Calculated properties

formula	symmetry	functional	transverse sound velocity vt of the polycrystalline aggregate [km/s]	Debye temperature ΘD from the average sound velocity [K]
CuAg	Pmmn	r2SCAN+SOC	1.740	239.8